DFT (PBE) predicts that TiTaSi4 [Pm] (remark: doubtful: it includes the strain energy of another functional's geometry) has an energy relative to the P21/m order with 67% unlike pairs of -0.037 meV/atom.